With GAM, we obtain for Co substituting for Pt in Nb2PtSi2 (space group C2/m) (1 in 6) a density of states N(E) averaged over approximately E_F ± 0.4 eV of 0.433 states/eV per atom.